Computed values

When Ga2TeSe2 (space group Cc) is calculated with r²SCAN+rVV10, the mean Ga Bader volume is 15.7 Å^3, the mean Te Bader volume is 39.1 Å^3 and the mean Se Bader volume is 31.3 Å^3.

We ran r²SCAN+rVV10 on TbMgInCl6 (space group P-31c) and found that its nearest-neighbour Mg–Cl distance is 2.51 Å, its nearest-neighbour Tb–Cl distance is 2.65 Å and its nearest-neighbour In–Cl distance is 3.14 Å.